First-principles data

According to PBE, orthorhombic Cu6InBi in Pmm2, No. 25 (+2.4% biaxial strain parallel to (001)) has a volume of 16 Å³/atom. At the PBE+D3(BJ) level, monoclinic ordered SrGa1.5Al2.5 in P2, No. 3 (3 GPa) shows a volume of 20 Å³/atom.